Calculated properties

When the etch step *TiI3 + *I → TiI4(g) (the Ti is an adatom, and takes I from the terrace) on Ti(0001) with 0.8 I/nm² on the terrace (1.19 nm² surface cell) is calculated with r2SCAN+rVV10 (remark: r2SCAN+rVV10's magnetism here may be an artefact), the interatomic Ti-I distance in the activated complex (bond made by the reaction) is 3.37 Å, the Ti–I separation at the saddle point (shortest of 3 bonds broken in the reaction) is 2.79 Å, the length of the longest of 3 scissile Ti-I bonds in the transition-state geometry is 3.70 Å and the lower-bound estimate of the imaginary harmonic frequency at the transition state is 50 cm-1.